{"formula": "aluminum nitride", "case": "complex of a N self-interstitial and Hf on the Al site (N_i–Hf_Al), charge 0, Cs symmetry, local vibrational mode: the only one", "xc": "RPBE at r2SCAN's lattice", "harmonic wavenumber [cm-1]": 1088}
{"formula": "silicon", "case": "complex of a substitutional Te atom and a substitutional Bi atom (TeSi–BiSi), net spin 1 μB at charge +2 and 0 μB at charge +1", "xc": "HISS", "remark": "one charge is never the lowest (negative U); it has rearranged away from the named sites; the pair isn't bound at some charges; this method missed its lab check", "transition level above valence band (+2/+1) [eV]": 0.28, "transition level below conduction band (+2/+1) [eV]": 1.14}
{"formula": "near-interface V_S–F complex for h-BN on single-layer MoS2", "case": "1.5 Å into the monolayer MoS2 from interface 1", "xc": "HSE06+D3(BJ)", "remark": "one site in one model; the defect moves or rebonds away from this site; includes a wider rearrangement of the stack; not checked against measurements", "binding energy (positive if bound) relative to a free F atom (charge +1 before and after) [eV]": 5.43, "binding energy (positive if bound) relative to a free F atom (charge 0 before and after) [eV]": 4.31, "binding energy (positive if bound) relative to a free F atom (Fermi level at the VBM of monolayer MoS2) [eV]": 5.43, "binding energy (positive if bound) relative to a free F atom (Fermi level at mid-gap of monolayer MoS2) [eV]": 4.44}
{"formula": "monoclinic gallium oxide", "case": "complex of Zn on the Ga site and Zn on the Ga site (ZnGa–ZnGa), charge -1, spin 1/2, on the Ga site with 4 O at a mean 1.84 Å and the Ga site with 4 O at a mean 1.84 Å, about Cs symmetry, nucleus: Ga with 6 O at 1.95 to 2.02 Å, 3.46 Å from the atom with the most spin", "xc": "PBEsol on HSE06 geometries", "quadrupole coupling eQVzz/h of ⁶⁹Ga [MHz]": -11.5, "net spin on the atom (in its Voronoi cell) [electrons]": -0.001}
{"formula": "layered hexagonal (held flat) GaN with Zn on 16.7% of the cation sites and Zr on 16.7% of the cation sites", "case": "clamped to the wurtzite phase's (0001) plane at +2% biaxial strain, one quasi-random Ga32Zn8Zr8N48 cell", "xc": "HSE06 on r2SCAN+rVV10 geometries", "remark": "this method missed its lab check", "computed band gap (counting any defect levels) [eV]": 2.5}
{"formula": "diamond-cubic Ge", "sg": "Fd-3m", "case": "C on Ge's site next to a vacancy of Ge, at the measured lattice, charge -1, spin 1/2, about Cs symmetry, nucleus: Ge with 1 C at 1.99 Å and 3 Ge at 2.48 to 2.51 Å, 1.99 Å from the atom with the most spin, mean of 3 alike", "xc": "DFT-HSE06", "remark": "sensitive to the k-mesh", "net spin on the atom (in its Voronoi cell) [electrons]": -0.012, "net s spin on the atom (in its PAW sphere) [electrons]": -0.004, "net p spin on the atom (in its PAW sphere) [electrons]": -0.019, "net d spin on the atom (in its PAW sphere) [electrons]": 0.010}
{"formula": "HfO2 on Si(001) with an interfacial SiO2 layer", "case": "Si atom (bonded to 1 O at 1.68 Å and 3 Si at 2.39 to 2.54 Å; 1.3 Å from the defect's centre; 0.4 Å into the Si from the Si/SiO2 interface at the channel's lower face) at an O vacancy (charge 0; 0.2 Å into the Si from the Si/SiO2 interface at the channel's lower face) in a stack", "xc": "DFT-HSE06", "remark": "one small model of the interface", "intrinsic-atomic-orbital (IAO) charge of Si (ground state) [e]": 0.54}
{"formula": "pristine tantalum (110) substrate", "case": "surface Ta atom (bonded to 10 Ta, and to Si of the adsorbate; level with the adsorbate-free surface's top heavy atom) beside the adsorbed product of the step SiH2Cl* → SiH2* + Cl* (earlier: SiH2Cl2 dissociates at its bond to Cl), coverage 0.81 per nm²", "xc": "PBEsol ΔSCF on r2SCAN+rVV10 geometries", "remark": "its lab check passed, but had no case like this; the product may have lower forms", "core-level Ta 4f7/2 binding energy (from the Fermi level, calibrated to one measured line) [eV]": 21.77, "core-level Ta 4f7/2 binding-energy shift (relative to the substrate's own line) [eV]": 0.20}
{"formula": "vacuum-separated Hf0.5Zr0.5O2 (001) slab containing 6 cation planes and constructed from the non-centrosymmetric orthorhombic structure (space group Pca2_1)", "case": "polar axis c, Hf and Zr in alternate planes, 1×2 cell, with 2 × (OH⁻ added on the positive face and H⁺ added on the negative face), doped with 2 Ga for Hf and 1 O vacancy per 53 Å² cell, dopants in the outermost cation layer at the polarization's positive face", "xc": "r2SCAN on r2SCAN+rVV10 geometries", "remark": "the same calculation in r2SCAN+rVV10 missed its lab check; the doped film is only metastable with the dopants in the middle; includes a lasting rearrangement of the host with the dopants in the middle; includes a rearrangement of a face with the dopants in the middle", "segregation energy from the film's middle (negative if favorable) [eV per Ga]": -0.603}
{"formula": "organosilicate glass (SiCOH) with CH3/Si = 1/3 (Si30C10O55H30 model)", "case": "reaction Si-CH3 + H2S → Si-SH + CH4 of one molecule with one Si-CH3 bond, at one 1.84 Å bond picked as typical, with the attacked Si bonded to 3 O and 1 C, and the leaving C to 3 H and 1 Si at angles of 107°, 113° and 114° to the bond", "xc": "transition-state theory on r2SCAN+rVV10", "remark": "not checked against measurements; the glass is a bond-switching model; no tunnelling or back reaction", "log10 of the prefactor in s⁻¹ (including the zero-point term, 900 °C)": 10.9}
{"formula": "Mo interstitial in a-SrTiO3", "case": "charge 0, mean over cells' lowest sites", "xc": "DD-PBE0 on r2SCAN geometries", "remark": "not checked against measurements; a learned potential made the glass; an electronic state is unsure", "solution energy (against a free Mo atom) [eV]": -2.30}
{"formula": "Ir(acac)2* + O* → Ir(CH3C(O)CHC(CH2)O)(acac)* + OH* on Ir(100)", "case": "acac: acetylacetonate", "xc": "rev-vdW-DF2", "remark": "this method missed its lab check; the barrier may be too low, as DFT didn't follow the whole path; the barrier may be far too high, as the path may not begin at the reactant's lowest pose", "activation barrier from the separately adsorbed reactants [eV]": 1.24}
{"formula": "gallium phosphide", "case": "complex of S on the P site and S on the P site (SP–SP), charge +1, spin 1/2, about C2v symmetry, nucleus: S with 4 Ga at 2.38 to 2.53 Å, part of the defect, 2.53 Å from the atom with the most spin, mean of 2 alike", "xc": "DD-PBE0 on HSE06 geometries", "remark": "this charge is never the stable one; the isotropic part lacks core polarization", "isotropic ³³S hyperfine coupling a [MHz]": 113, "axial ³³S hyperfine coupling b (A∥ = a + 2b) [MHz]": 5.90}
{"formula": "isolated Co adatom at a close-packed step edge of V(110)", "xc": "DFT-PBEsol", "remark": "the adatom is metastable, as it's lower once it enters or rearranges the surface; functionals disagree on its spin", "distance to the nearest V atom (at the step's foot) [Å]": 2.15, "Bader charge (at the step's foot) [e]": -0.82, "magnitude of its Hirshfeld spin moment (at the step's foot) [μB]": 0.00}
{"formula": "the reactant complex of the gas-phase insertion SnCl2 + SiHCl → Sn(SiHCl2)Cl", "case": "singlet", "xc": "ωB97M-V//ωB97X-D3(BJ)", "remark": "not checked against measurements", "enthalpy at 298 K relative to the separated reactants [kJ/mol]": -108.6}
{"formula": "monoclinic hafnium oxide", "case": "complex of In on the Hf site and In on the Hf site (InHf–InHf), charge -1, spin 1/2, about C1 symmetry, nucleus: Hf with 7 O at 2.04 to 2.22 Å, 2.12 Å from the atom with the most spin", "xc": "r2SCAN on HSE06 geometries", "remark": "this charge is never the stable one", "net spin on the atom (in its Voronoi cell) [electrons]": -0.014}
{"formula": "pristine (110) facet of Cu", "case": "ordered monolayer of the phosphonic acid C18H39O3P (R-PO(OH)2 → RPO3H* + ½ H2, R = octadecyl), 4.46 molecules per nm², 2 per cell", "xc": "rev-vdW-DF2", "number of gauche bonds in the tails [per cell]": 0, "mean number of bonds to the surface [per molecule]": 2.5, "mean bond length from the molecule's O to the surface's Cu [Å]": 2.02}
{"formula": "amorphous In-Ga-Zn-O (In:Ga:Zn = 3:2:1)", "case": "O atom (bonded to 2 In and 1 Zn; to 2 In, 1 Ga and 1 Zn without the defect; 3.72 Å from the defect) at an O vacancy (charge +2; the missing O was bonded to 2 In, 1 Ga and 1 Zn; nearest metals Ga at 2.0 Å, In at 2.1 Å, Zn at 2.2 Å, In at 2.2 Å and In at 3.4 Å)", "xc": "LAK on r2SCAN geometries", "remark": "such values missed their lab check; a learned potential made the glass", "quadrupole coupling C_Q of ¹⁷O [MHz]": 3.06}
{"formula": "ruthenium", "sg": "P63/mmc", "case": "S adatom on the (0001) surface, unreconstructed, with the A step (close-packed, with a square microfacet), on the vicinal (01-19) surface with terraces 10.5 Å wide on average, between A and B steps in turn, one S per 8.1 Å of step", "xc": "DFT-PBEsol", "remark": "the same calculation in r2SCAN+rVV10 missed its lab check", "binding energy to the step (from its best terrace site to its best step site, positive if it gathers at steps) [eV]": 0.33, "change in the step energy per length (on moving the S from the terrace to the step) [meV/Å]": -41, "log10 of the ratio of its best step site's occupancy to its best terrace site's (dilute Boltzmann estimate at 25 °C)": 5.6, "log10 of the ratio of its best step site's occupancy to its best terrace site's (dilute Boltzmann estimate at 200 °C)": 3.5, "log10 of the ratio of its best step site's occupancy to its best terrace site's (dilute Boltzmann estimate at 400 °C)": 2.5}
{"formula": "breakdown of Mo(CH2CHCH2)3(CH2CHCH)* into Mo(CH2CHCH2)3* and CH2CHCH* on an Mo(110) surface carrying a preadsorbed O layer of 9.1 atoms per nm²", "case": "1.75 nm² cell", "xc": "r2SCAN+rVV10//rev-vdW-DF2", "remark": "this method puts whole depositions too far uphill", "reaction energy (each species adsorbed separately) [eV]": -0.93}
{"formula": "amorphous SiO2 surface model (OH coverage = 4.1 nm⁻²)", "case": "band of the scissor of CH2 bonded to two C (one mode per cell) at the reacting site before the step O-H* + O-Ru(EtCp)* → (O)2Ru* + EtCpH (earlier: Ru(EtCp)(dmpd) binds at O-H and loses dmpd as Hdmpd; dmpd = 2,4-dimethylpentadienyl), 1.5 nm² cell", "xc": "r2SCAN+rVV10", "remark": "not checked against measurements; one small patch, and a learned potential made the glass", "infrared intensity (per cell, field normal to the surface) [km/mol]": 2.1}
{"formula": "surface reaction CH3C(CH2)OH_ads → CH3C(CH2)O_ads + H_ads on single-crystal Pt(111)", "xc": "RPBE//rev-vdW-DF2", "activation barrier from the adsorbed reactant [eV]": 0.83, "energy of the transition state relative to the gas-phase reactant [eV]": 0.45}
{"formula": "product-side complex on the gas-phase ligand-exchange pathway from In(C2H5)(CH3)2 + Zn(C2H5)2 to In(C2H5)2(CH3) + Zn(C2H5)(CH3)", "case": "singlet", "xc": "ωB97X-D3(BJ)", "In-C distance (bond that the reaction breaks) [Å]": 2.76, "In-C Mayer bond order (bond that the reaction breaks)": 0.11, "Zn-C distance (bond that the reaction breaks) [Å]": 2.93, "Zn-C Mayer bond order (bond that the reaction breaks)": 0.06, "In-C distance (bond that the reaction forms) [Å]": 2.19, "In-C Mayer bond order (bond that the reaction forms)": 0.93}
{"formula": "O vacancy near the Al2O3/As-terminated GaAs(001) interface", "case": "5.9 Å into the amorphous Al2O3 from interface 1, the upper As-terminated (001) face of GaAs against Al2O3, at a site bonded to 3 Al, Fermi level at the VBM of GaAs, against O2 molecules", "xc": "HISS", "remark": "one site in one model; includes a wider rearrangement of the stack; not converged with the cell's size; a lower structure may be missing; not checked against measurements", "formation energy (charge +2) [eV]": 7.83}
{"formula": "TiAlN2", "sg": "I41/amd", "case": "He bound to the Al vacancy, He next to 6 N and 4 Al, one Ti atom moved from its own site to a site of Al", "xc": "RPBE on rescaled r2SCAN geometries", "remark": "not checked against measurements; the lone vacancy reconstructs, with one Ti atom moved from its own site to a site of Al", "binding energy of interstitial He to the vacancy (positive if they attract, without zero-point energy) [eV]": 3.78, "binding energy of interstitial He to the vacancy (positive if they attract, with zero-point energy from r2SCAN) [eV]": 3.83}
{"formula": "gaseous TaCl5(py)", "case": "name: pentachloro(pyridine)tantalum", "xc": "G0W0@ωB97X-D3(BJ)//ωB97X-D3(BJ)", "remark": "not checked against measurements", "binding energy of occupied level 25 (counted from the highest, with levels of like energy grouped) [eV]": 30.4}
{"formula": "C_O with added H near the a-HfO2/a-InGaZn4O7 interface", "case": "3.7 Å into the amorphous InGaZn4O7 from interface 1", "xc": "DFT-HSE06", "remark": "one site in one model", "net spin moment (charge state +3) [μB]": 0.00}
{"formula": "MgZnO2 (Pmc21) with W on 6.25% of the Mg sites (1.3×10²¹ cm⁻³)", "case": "ordered alloy, periodic array of neutral dopants, at the undoped r2SCAN lattice, site symmetry m", "xc": "DFT-r2SCAN", "remark": "not checked against measurements; another form is close in energy, and other methods may prefer it", "mean linear lattice strain if the cell were freed [%]": 0.405, "lattice strain along a if the cell were freed [%]": -0.052, "lattice strain along b if the cell were freed [%]": 0.532, "lattice strain along c if the cell were freed [%]": 0.736, "linear lattice strain per dopant density [Å³]": 3.06, "computed change in the band gap from the dopants' lattice strain alone [eV]": -0.052}
{"formula": "P interstitial in a-TaC", "case": "relaxed from the largest voids, mean over sites", "xc": "RPBE on r2SCAN geometries", "remark": "not checked against measurements; a learned potential made the glass; the glass settled further at some sites", "solution energy (against bulk P) [eV]": 0.13}
{"formula": "Al solute atom in the [001]-tilt Σ5 (310) symmetric grain boundary of bcc W", "case": "one solute atom per 0.79 nm²", "xc": "DFT-r2SCAN", "remark": "only its sign was checked against measurements", "Rice-Wang change in the work of separation per solute atom (negative if embrittling) (solute at its most stable site on either fracture surface) [eV]": -1.62, "change in the work of separation per area (solute at its most stable site on either fracture surface) [J/m²]": -0.33}
{"formula": "monoclinic zirconia", "sg": "P21/c", "case": "complex of an O vacancy and La on the Zr site (VO–LaZr), charge 0, spin 1/2, on the O site with 3 Zr at a mean 2.09 Å, about C1 symmetry, nucleus: Zr with 7 O at 2.04 to 2.29 Å, 3.46 Å from the atom with the most spin", "xc": "DD-PBE0 on HSE06 geometries", "remark": "hardly checked against measurements for such a metal; the orbital term is left out, and may be large; the isotropic part lacks core polarization", "axial ⁹¹Zr hyperfine coupling b (A∥ = a + 2b) [MHz]": -0.67}
{"formula": "AlH3(N(CH3)3) on the Rh(111) surface at an Al precoverage of 11.9 per nm²", "case": "1.01 nm² cell", "xc": "rev-vdW-DF2", "remark": "the search may have missed a lower arrangement of the layer", "shortest bond from adsorbate Al to surface Rh [Å]": 2.45, "shortest bond from adsorbate Al to surface Al [Å]": 2.81, "shortest bond from adsorbate H to surface Al [Å]": 1.68, "Al-N bond length within the adsorbate [Å]": 2.13, "C-N bond length within the adsorbate [Å]": 1.49, "longest Al-H bond length within the adsorbate [Å]": 1.93}